DFT results

When an O atom (bonded to 2 In and 1 Ga; 3.84 Å from the defect) at an O vacancy holding one H (charge -1; as H on metal; the missing O was bonded to 1 In, 1 Ga and 1 Zn; nearest metals Zn at 1.6 Å, Ga at 2.1 Å, In at 2.7 Å, In at 3.6 Å and In at 3.7 Å) in low-density a-InGaZnO4 (ρ = 5.24 g/cm³) is calculated with r2SCAN (remark: such values missed their lab check; a learned potential made the glass; metals trap two of the electrons, and in HSE06 such forms are almost never as stable as charge +1; includes a lasting rearrangement of the glass), the oxygen-17 quadrupolar coupling C_Q is 5.01 MHz and the asymmetry parameter η of the electric field gradient tensor is 0.67.